Task: estimate the DFT-r2SCAN result for a random alloy of BaZr0.75Nb0.25O3 in Pm-3m.
Answer: formation energy per atom -3.46 eV/atom

Task: estimate the DFT-r2SCAN result for a (110)-oriented NaCl-type PrO surface (terminated by a half layer of PrO over PrO).
Answer: work function 2.42 eV

Task: estimate the r2SCAN+rVV10 with HSE06 band edges result for Te-site N (NTe) in LaSb3Te6 in #11 (reduced coordinates (0.6, 0.25, 0.92), position 2e).
Answer: trap level E_t − E_v (0/-) 0.01 eV and trap depth E_c − E_t (0/-) 0.83 eV

Q: What does r2SCAN with HSE06 band edges give for Ca-site La (LaCa) in CaB4S7 in #31 (remark: further charges may be stable)?
A: The trap level E_t − E_v (+/-) is 2.75 eV and the trap depth E_c − E_t (+/-) is 1.03 eV.

Q: What does r2SCAN+rVV10 give for a (10-1)-oriented Bi2Sr6AsP surface in #14 (terminated by 2 Sr over Sr, from the bulk band edges)?
A: The conduction band minimum below the vacuum level is 2.13 eV.

Task: estimate the r2SCAN+rVV10 with HSE06 band edges result for a Sb interstitial (Sb(i)) in AlInSb2 in #122 (at the chemical potential limit most favorable to the defect) (remark: further charges may be stable).
Answer: formation energy for E_F in the middle of the band gap 2.95 eV

Q: What does r2SCAN+U give for a (103)-oriented K2Mn(SO4)2·2H2O surface in #2 (terminated by O4H over OH, from the bulk band edges)?
A: The valence band maximum below the vacuum level is 6.08 eV.

Task: estimate the DFT-HSE06 result for the Na-Cl pair (NaZn–ClS) in zinc-blende ZnS in #216 (remark: shallow levels aren't counted).
Answer: sole stable charge state q 0 e

Q: What does r2SCAN+rVV10 give for a (11-2)-oriented MnPS3 surface in #12 (terminated by S (out of PS) over S, Mn, P (out of PS) and S, from the bulk band edges)?
A: The valence band maximum below the vacuum level is 5.87 eV.

Q: What does DFT-r2SCAN give for the (001) surface of MgP4 in P21/c (ending in half a plane of Mg over P, from the bulk band edges)?
A: The valence band maximum below the vacuum level is 4.73 eV.

Task: estimate the DFT-HSE06 result for B on Mg's site next to Ti on Mg's site in MgO in Fm-3m (remark: B_Mg–Ti_Mg(-3) can rearrange into a lower defect; B_Mg–Ti_Mg(-3) has rearranged away from the named sites; the host may rearrange around B_Mg–Ti_Mg(-3); some electrons of B_Mg–Ti_Mg(-3) may be the host's own; B_Mg–Ti_Mg can rearrange into a lower defect; shallow levels aren't counted).
Answer: min. stable charge state -3 e

Task: estimate the DFT-HSE06 result for a (100)-oriented C4H6AgN3 surface in #122 (terminated by 2 H over NH2 (out of C2NH2), 2 C, 2 C (out of C2NH2) and 2 H, from the bulk band edges).
Answer: conduction band minimum below the vacuum level 2.12 eV

Q: What does DFT-HSE06 give for the (111) surface of tolovkite (IrSbS) in P213 (ending in 3 S over Sb, from the bulk band edges)?
A: The valence band maximum below the vacuum level is 6.55 eV.

Task: estimate the DFT-r2SCAN result for a (10-1)-oriented AlCuV2 surface in #11 (terminated by V over V).
Answer: work function 3.77 eV

Task: estimate the DFT-r2SCAN result for a neutral Ru vacancy (VRu) in RuHo2B6 in #55 (under ruthenium-rich conditions).
Answer: ΔE_f without atomic relaxation 3.81 eV and change in total magnetic moment excluding 4f moments 0.0 Bohr magnetons

Q: What does DFT-HSE06 give for a (01-12)-oriented ZnBaO2 surface in #152 (terminated by O over O and Zn, from the bulk band edges)?
A: The conduction band minimum below the vacuum level is 1.90 eV.